Within LAK on r2SCAN geometries, an O atom (bonded to 2 In and 1 Zn; 3.09 Å from the defect) at interstitial H (charge +1; as a hydroxyl; nearest metals Ga at 2.5 Å, Zn at 2.5 Å, Ga at 2.7 Å, Ga at 3.4 Å and In at 3.4 Å) in a-InGaZnO4 obtained at a quenching rate of 270 K ps⁻¹ (remark: such values missed their lab check; a learned potential made the glass) is found to have a ¹⁷O QCC (C_Q) of 3.01 MHz.

An O atom (bonded to 2 In and 2 Ga; to 2 In and 1 Ga without the defect; 2.46 Å from the defect) at an O vacancy holding one H (charge -1; as H on metal; the missing O was bonded to 1 In and 2 Ga; nearest metals Ga at 1.7 Å, Ga at 1.9 Å, In at 2.0 Å, In at 3.2 Å and Ga at 3.2 Å) in amorphous In-Ga-O with In:Ga = 3:1 was studied in HSE06 on r2SCAN geometries (remark: such values missed their lab check; a learned potential made the glass; it may ionize in a larger cell; metals trap two of the electrons, and in HSE06 such forms are almost never as stable as charge +1), where its ¹⁷O QCC (C_Q) equals -2.93 MHz.

Within r2SCAN meta-GGA, an O atom (bonded to 3 Ga; 2.96 Å from the defect) at an O vacancy (charge 0; the missing O was bonded to 3 Ga; nearest metals Ga at 1.5 Å, Ga at 1.7 Å, Ga at 2.0 Å, Ga at 2.8 Å and Ga at 3.1 Å) in am-Ga2O3 (remark: such values missed their lab check; a learned potential made the glass) is found to have a ¹⁷O QCC (C_Q) of 5.16 MHz and an asymmetry parameter of the nuclear quadrupole interaction of 0.71.

Within r2SCAN meta-GGA, an O atom (bonded to 2 In and 1 Zn; 3.76 Å from the defect) at an O vacancy holding one H (charge -1; as H on metal; the missing O was bonded to 2 In and 2 Zn; nearest metals Zn at 1.5 Å, Zn at 2.1 Å, In at 2.5 Å, In at 2.5 Å and In at 2.9 Å) in amorphous In-Ga-Zn oxide (In:Ga:Zn = 2:1:1) (remark: such values missed their lab check; a learned potential made the glass; it may ionize in a larger cell; metals trap two of the electrons, and in HSE06 such forms are almost never as stable as charge +1; includes a lasting rearrangement of the glass) is found to have a ¹⁷O QCC (C_Q) of 2.86 MHz and an asymmetry parameter of the nuclear quadrupole interaction of 0.66.